According to r2SCAN meta-GGA, L12 CrNi3 has a magnetic moment per atom of 0.6 μB per atom.
According to LDA (VWN), full-Heusler MnRh2Sb [Fm-3m] has a magnetic moment per atom of 1.2 μB per atom.
According to DFT-LDA, Zr2VC2N [I4/mmm] (on the lattice of Zr2TaC2N) has a magnetic moment per atom of 0.0 μB per atom.
At the TM level, Ga1 Ni2 Pt1 [P4/mmm, #123] shows a magnetic moment per atom of 0.2 μB per atom.